Calculated properties

Crystal, Space group, Case, Method, Remark, Result
alpha-antimony tritelluride, -, As in an interstitial position (As_i), DD-RSH-CAM, "an unsure finite-size correction; a lower state may be missing; spin-orbit coupling matters here, and is left out; a charge may not be stable; this method missed its lab check", transition level above valence band (+3/-1) 0.04 eV; transition level below conduction band (+3/-1) 0.24 eV
"the aqueous cleavage of the Si-C bond of SiF3-CH=CH2 (a cluster model of a low-k film, as made or after a plasma) by HF", -, "3 further explicit waters, etchant at 1 mol/L, associative path", ωB97M-V/SMD//B3LYP-D4, this method missed its lab check, "Gibbs energy barrier at 25 °C (largest rise from the reactants or any minimum reached first) 106.6 kJ/mol; log10 of the Eyring rate per bond in s⁻¹ (25 °C, 1 mol/L of etchant) -5.9; log10 of the second-order Eyring rate constant per bond in L mol⁻¹ s⁻¹ (25 °C, dilute limit) -5.9"
the reaction AlH(CH3)2* → AlH(CH3)* + CH3* on Al-terminated RuAl(100) precovered with 2.5 acac per nm², -, "1.61 nm² cell, acac: acetylacetonate", r²SCAN+rVV10//rev-vdW-DF2, "the same calculation in rev-vdW-DF2 missed its lab check on clean surfaces' barriers; the layer rearranges into a higher form than its reference, and a lower one may exist; the clean surface's cell may differ in width", "energy of the transition state less that on the clean surface, both relative to the gas 0.78 eV"
amorphous In-Ga-Zn-O (In:Ga:Zn = 2:3:1), -, "O atom (bonded to 1 In and 2 Ga; 3.07 Å from the defect) at an O vacancy (charge +2; the missing O was bonded to 3 In; nearest metals In at 2.2 Å, In at 2.4 Å, In at 2.7 Å, Ga at 2.8 Å and Zn at 3.3 Å)", LAK on r²SCAN geometries, such values missed their lab check; a learned potential made the glass, quadrupole coupling C_Q of ¹⁷O 5.88 MHz
hydrogen-covered germanium (110) surface, -, "reaction Si2H6(g) + H* → Si2H5* + H2(g) (exchange with a surface group; the molecule's Si atom gives one of its own H atoms to the leaving group, and takes the surface's) at a surface Ge atom, 1.36 nm² slab cell", transition-state theory on RPBE//r²SCAN+rVV10, not checked against measurements, "log10 of the rate of crossing the barrier in s⁻¹ (from the gas at 1 Torr, per free site, 300 °C) -15.8; log10 of the rate of crossing the barrier in s⁻¹ (from the gas at 1 Torr, per free site, 400 °C) -12.8; log10 of the rate of crossing the barrier in s⁻¹ (from the gas at 1 Torr, per free site, 500 °C) -10.6"
clean m-HfO2(001), -, "C atom (bonded to H, 2 C and Ru; one of 4 alike) of intact adsorbed Ru(EtCp)2, surface concentration Γ = 0.95 nm⁻²", r²SCAN ΔSCF on r²SCAN+rVV10 geometries, "not checked against measurements; the surface is metastable, as it has a lower form; partly dissociated, with a bond stretched by over 18%; a bond of the surface opens", "core-level C 1s binding-energy shift (relative to C bonded to H, 2 C and Ru in gaseous Ru(EtCp)2, a mean over 4 such atoms) 0.51 eV; initial-state part of the C 1s shift (relative to C bonded to H, 2 C and Ru in gaseous Ru(EtCp)2, a mean over 4 such atoms) 1.41 eV; final-state (screening) part of the C 1s shift (relative to C bonded to H, 2 C and Ru in gaseous Ru(EtCp)2, a mean over 4 such atoms) -0.90 eV"
"SrTiO3 (perovskite, 8 f.u. cell, 4 Ba in place of Sr, 4 Zr in place of Ti)", -, "SQS, no configurational averaging, zero stress, space group: P1", DFT-LDA, not checked against measurements, calculated band gap 2.59 eV
amorphous Ga-Zn-O with Ga:Zn = 1:5, -, "O atom (bonded to 1 Ga and 3 Zn; 3.21 Å from the defect) at interstitial H (charge -1; as a hydroxyl; nearest metals Zn at 2.5 Å, Zn at 2.6 Å, Zn at 2.7 Å, Zn at 2.8 Å and Zn at 2.9 Å)", LAK on r²SCAN geometries, "such values missed their lab check; a learned potential made the glass; metals trap two of the electrons, and in HSE06 such forms are almost never as stable as charge +1; includes a lasting rearrangement of the glass", quadrupole coupling C_Q of ¹⁷O -1.96 MHz
the gas-phase dissociative electron attachment e⁻ + La(NHMe)3 → La(NHMe)2⁻ + NHMe, -, -, ωB97M-V//ωB97X-D3(BJ), not checked against measurements, thermochemical threshold energy at 0 K 3.11 eV
wurtzite AlN, P63mc, "C on N's site next to Zr on Al's site, charge 0, atom: Zr with 1 C at 2.04 Å and 4 N at 2.07 to 2.92 Å, part of the defect", HSE06 ΔSCF on r²SCAN geometries, "such values missed their lab check, which had only other elements", core-level Zr 3d binding-energy shift (relative to Zr on Al's site at charge +1) -1.47 eV
acid hydrolysis of the Si–N bond in the silicon nitride cluster model Si(NH2)3-NH2 by H3O⁺ in aqueous solution, -, "associative attack at 1 molar etchant, with 6 more water molecules included explicitly", r²SCAN-D4/SMD//B3LYP-D4, this method missed its lab check, Gibbs energy of the product complex relative to the separated reactants (25 °C) -157.7 kJ/mol
"Si(110), with one H on each top Si atom", -, "reaction Si-H* + SiH3(NiPr2) → Si-SiH3* + HNiPr2 (ligand exchange on a hydrogen-ended surface), 1.25 nm² cell", transition-state theory on r²SCAN+rVV10, not checked against measurements, "log10 of the rate constant of crossing the barrier in s⁻¹ (from the adsorbed state, 100 °C) -4.0; log10 of the rate constant of crossing the barrier in s⁻¹ (from the adsorbed state, 200 °C) -0.6; log10 of the rate constant of crossing the barrier in s⁻¹ (from the adsorbed state, 300 °C) 1.6; log10 of the rate constant of crossing the barrier in s⁻¹ (from the adsorbed state, 400 °C) 3.2"
4H-SiC(0001) with 1 ML OH (one per top Si), -, "reaction O-H* + InMe3 → O-InMe2* + CH4 (first ligand exchange), periodic cell with a 0.98 nm² cross section", HSE06-D3(BJ)//r²SCAN+rVV10 with a CCSD(T) cluster correction, r2SCAN+rVV10 missed its lab check on barriers; on the hexagonally stacked one of this polytype's two terraces, "activation barrier (from the adsorbed state) 0.70 eV; transition-state energy (relative to the separated reactants) -0.01 eV; reverse barrier (from the adsorbed products) 1.98 eV; overall barrier (largest rise from any state to a later one, desorption included) 0.70 eV"
Al2O3 on Si(001), -, Al atom (bonded to 3 O at 1.73 to 1.88 Å and 1 Al at 2.81 Å; 1.5 Å from the defect's centre; 3.4 Å into the amorphous Al2O3 from the interface) at an O vacancy (charge 0; 4.3 Å into the amorphous Al2O3 from the interface) in a stack, HSE06 ΔSCF, atoms' shifts narrowly missed their lab check; one small model of the interface; the frozen core made Al's shifts 12% off in test molecules, core-level Al 2p binding-energy shift (relative to the mean line inside the amorphous Al2O3 without the defect) -1.42 eV
amorphous SiO2 on amorphous InGaZnO4 (model 2), -, Si atom (bonded to 3 O at 1.62 to 1.63 Å and 1 Si at 2.37 Å; 1.2 Å from the defect's centre; 5.2 Å into the amorphous SiO2 from the interface) at an O vacancy (charge 0; 5.7 Å into the amorphous SiO2 from the interface) in a stack, r²SCAN ΔSCF on HSE06 geometries, atoms' shifts narrowly missed their lab check; one small model of the interface; the frozen core made Si's shifts 12% too large in test molecules, core-level Si 2p binding-energy shift (relative to the same atom without the defect) -0.71 eV
amorphous In-Ga-O with In:Ga = 1:1, -, "In atom (with a share of the trapped electrons; neighbours O at 2.10, 2.18, 2.29, 2.35 and 2.39 Å; nearest metal In at 2.79 Å; 2.73 Å from the defect) at interstitial H (charge -1; as a hydroxyl; nearest metals Ga at 2.3 Å, Ga at 2.6 Å, In at 2.6 Å, Ga at 2.7 Å and In at 2.7 Å)", HSE06 ΔSCF on r²SCAN geometries, "not checked against measurements; a learned potential made the glass; metals trap two of the electrons, and in HSE06 such forms are almost never as stable as charge +1; includes a lasting rearrangement of the glass; without the cell's charged background, about 0.2 eV higher per unit of positive charge", core-level In 3d binding-energy shift (relative to its element's mean in the defect-free film) -0.35 eV
bare Co(0001) substrate, -, "ordered monolayer of the amine C10H6F17N (R-NH2 → RNH2*, R = 1H,1H,2H,2H-perfluorodecyl), grafting density 3.17 molecules/nm², 1 per simulation cell", rev-vdW-DF2, -, number of gauche bonds in the tails 0 per cell; mean number of bonds to the surface 1 per molecule; bond length from the molecule's N to the surface's Co 2.09 Å
sapphire (aluminium oxide), -, "Ga–vacancy defect pair (Ga_Al–v_Al), charge -1, spin 1, about C1 symmetry, nucleus: O with 4 Al at 1.86 to 2.01 Å, 2.5 Å from the atom with the most spin", PBEsol on HSE06 geometries, -, isotropic ¹⁷O hyperfine coupling a -4.88 MHz; axial ¹⁷O hyperfine coupling b (A∥ = a + 2b) -10.3 MHz; net spin on the atom (in its Voronoi cell) 0.127 electrons
rutile titania, "P42/mnm, No. 136", "Au dopant on a Ti site (Au_Ti), total magnetic moment 0 μB for q = +1 and 1 μB for q = 0", DD-r²SCAN + one-dimensional multiphonon theory with HSE06 coupling, "one charge is never the lowest (negative U); depends on the cell's size; a lower state was found; from an extrapolated curve; other routes probably dominate; such values missed their lab check badly, and real capture can be far faster", direct multiphonon capture cross-section at 300 K (electron capture at charge +1) 6.3e-16 cm²
zinc-blende indium(III) arsenide, -, "Nb dopant on an In site (Nb_In), net charge +1, 1 unpaired e⁻, 1E20 defects/cc, free-carrier scattering omitted", HSE06 (partly with r²SCAN force constants) + T-matrix and Boltzmann transport, "the same calculation in r2SCAN missed its lab check on dopants that give free carriers; the defect's scattering is probably a little low; leaves out scattering by the defect's spin or reorientation; from a small supercell, whose images affect the defect strongly", lattice thermal conductivity at 300 K (with only the defect's force-constant change) 17.1 W/(m K)
N segregated to the coincidence interface between Cu(001) and TiN(001), -, "A = 0.83 nm² per solute, coincidence lattice of 13:9 surface meshes, azimuthal rotation 33.7°, TiN strained by 1.5% and 1.5%", RPBE, "the same calculation in r2SCAN missed its lab check; an idealized interface, with no sites tried inside the TiN", Rice-Wang change in the work of separation per solute atom (negative if embrittling) (solute on the Cu fracture surface) -0.43 eV
reaction Si2H6* → SiH3SiH2* + H* on Si-terminated MnP-type RhSi(011) (axes b < a < c) precovered with 4.4 CH2CHCH2 per nm², -, simulation cell of 1.58 nm² in the surface plane, rev-vdW-DF2, "the barrier may be too high, as the path starts above the reactants' lowest state; the layer rearranges into a higher form than its reference, and a lower one may exist; the saddle is mainly another motion than the bond's breaking", Si-H distance in the transition state (breaking bond) 1.57 Å; magnitude of the transition state's imaginary frequency (rigid slab) 24 cm-1; net Bader charge on the adsorbate in the transition state 0.00 e; zero-point correction to the forward barrier -0.02 eV
aluminum on the hafnium site near the interface of a-HfO2 on a-Al2O3, -, "1.1 Å into the amorphous HfO2 from interface 2, at a site bonded to 6 O, Fermi level at the VBM of amorphous HfO2, against fcc Al and hcp Hf", HISS, one site in one model; a hybrid's energy for a metal is a doubtful reference; not checked against measurements, formation energy (charge 0) 4.01 eV; formation energy (charge -1) 5.53 eV
beta-silicon nitride, "P63/m, No. 176", "Sc dopant on a Si site (Sc_Si), charge 0, spin 1/2, about Cs symmetry, nucleus: Sc with 4 N at 1.97 to 2.06 Å, part of the defect, 2.06 Å from the atom with the most spin", DD-PBE0 on HSE06 geometries, -, net spin on the atom (in its Voronoi cell) -0.006 electrons
"Co adatom on graphene, biaxial tensile strain ε = 1.5%, single-adatom limit", -, -, transition-state theory on rev-vdW-DF2 with r²SCAN+rVV10's prefactor, the same calculation in r2SCAN+rVV10 missed its lab check on barriers; functionals disagree on its spin, rate per path of hopping in the easiest direction (25 °C) 120000 s⁻¹; rate per path of hopping in the easiest direction (100 °C) 4.2e+06 s⁻¹; rate per path of hopping in the easiest direction (250 °C) 2.4e+08 s⁻¹; rate per path of hopping in the easiest direction (400 °C) 2.2e+09 s⁻¹
α-phase Ga2O3 (space group R-3c) with 6.25% of the Ga atoms replaced by Zr (2.6×10²¹ cm⁻³), -, "periodic dopants in charge state q = 0, undoped lattice parameters from r2SCAN, w/o SOC", TASK on r²SCAN geometries, "the same calculation in HSE06 missed its lab check; dopant states pin the Fermi level, so the carrier count is an estimate", optical effective mass along c (undoped host with as many electrons in rigid bands) 0.532 m_e; optical effective mass perpendicular to c (undoped host with as many electrons in rigid bands) 0.497 m_e
InGaZnO4, P2/m, "N on O's site next to a vacancy of Zn, with its cations ordered, on the O site with 2 Ga + 2 Zn neighbours at a mean 1.99 Å, net spin 2 μB at charge +1 and 1 μB at charge 0", r²SCAN + one-dimensional multiphonon theory with HSE06 coupling, "one charge is never the lowest (negative U); other routes probably dominate; such values missed their lab check badly, and real capture can be far faster", direct multiphonon capture cross-section at 300 K (electron capture at charge +1) 1.7e-18 cm²
amorphous In-Ga-Zn oxide (In:Ga:Zn = 2:1:3), -, "In atom (neighbours O at 2.11, 2.20, 2.20, 2.26, 2.31 and 2.34 Å; nearest metal Zn at 3.20 Å; 4.17 Å from the defect) at an O vacancy with one H 2.9 Å away (charge 0; as H on metal; the missing O was bonded to 3 In; the metals nearest to the vacant site are In at 2.1 Å, In at 2.5 Å, In at 2.6 Å, Ga at 2.7 Å and Ga at 3.1 Å)", r2SCAN meta-GGA, a learned potential made the glass; the structure isn't a minimum in HSE06; it may ionize in a larger cell; this form is never the stable one in HSE06, net s spin on the atom (in its PAW sphere) 0.005 electrons; net p spin on the atom (in its PAW sphere) 0.002 electrons; net d spin on the atom (in its PAW sphere) 0.000 electrons
wurtzite zinc(II) oxide, -, "Mg in an interstitial position (Mg_i), q = +2, defect density 1×10²⁰ cm⁻³, without phonon-carrier scattering, orientational average", r²SCAN + T-matrix and Boltzmann transport, "this method missed its lab check on dopants that give free carriers; the defect's scattering is probably a little low; rough, as an atom is too loosely held to be harmonic", lattice thermal conductivity at 200 K 35.7 W/(m K); lattice thermal conductivity at 400 K 20.8 W/(m K); lattice thermal conductivity at 600 K 14.4 W/(m K)
O-site N dopant in amorphous InGaZnO (In/Ga/Zn = 4/1/1), -, "O site, d(In–O) = 2.04, 2.09, 2.12 Å in the defect-free cell", HISS, "a learned potential made the glass; not checked against measurements, and a related check on crystals missed; a single hole may be bound too weakly; one site in one model", effective correlation energy U 0.68 eV
bare Al(111), -, "surface Al atom (bonded to 9 Al, and to O of the adsorbate; level with the adsorbate-free surface's top heavy atom) beside reacted W(CO)6 (split into C6O5W (on Al) and O (on Al)), coverage 0.91 per nm²", PBEsol ΔSCF on r²SCAN+rVV10 geometries, "its lab check passed, but had no case like this; other products may be lower", "core-level Al 2p3/2 binding energy (from the Fermi level, calibrated to one measured line) 73.08 eV; core-level Al 2p3/2 binding-energy shift (relative to the substrate's own line) 0.44 eV"
SiO2/Si(110) stack, -, O atom (bonded to 1 B at 1.36 Å and 1 Si at 1.62 Å with an angle of 130°; bonded to the added B; 5.2 Å into the amorphous SiO2 from the interface) at a Si dangling bond (backed by three O) with B in place of the Si (charge 0; 4.1 Å into the amorphous SiO2 from the interface) in a stack, r²SCAN ΔSCF on HSE06 geometries, atoms' shifts narrowly missed their lab check; one small model of the interface, core-level O 1s binding-energy shift (relative to the same atom without the defect) 0.29 eV